surface-hydroxylated m-ZrO$_2$(-111) (4.5 OH_br/nm²), surface Zr atom (bonded to 6 O, and to N of the adsorbate; 1.5 Å below the adsorbate-free surface's top heavy atom) beside the adsorbed product of the step O-Zr(C5H5)(NMe2)2* + H2O → O-Zr(C5H5)(NMe2)(OH)* + HNMe2 (earlier: ZrCp(NMe2)3 binds at O-H and loses NMe2 as HNMe2), areal coverage of 0.75 per square nanometer
functional: HSE06 ΔSCF on r²SCAN+rVV10 geometries
remark: its lab check passed, but had no case like this; its calibration, in a metal, may not carry over; the product may have lower forms; less sure for a transition metal in a compound
Zr 3d5/2 BE (vs. E$_{vac}$ of the adsorbate-free surface, one-point calibration to experiment): 186.08 eV

2×1-reconstructed Si(100) slab with both atoms of every dimer singly Cl-terminated, Zr atom (in C8H24N4Zr; bonded to 4 N, and to Cl of the surface) of reacted Zr(NMe2)4 (split into C6H18ClN3Zr (with Cl from the slab, with no bond to the surface) and C2H6N (on Si)), areal coverage of 0.85 per square nanometer
functional: r²SCAN ΔSCF on r²SCAN+rVV10 geometries
remark: its lab check passed, but had no case like this; its calibration, in a metal, may not carry over; other products may be lower; less sure for a transition metal in a compound
Zr 3d5/2 BE (vs. E$_{vac}$ of the adsorbate-free surface, one-point calibration to experiment): 185.76 eV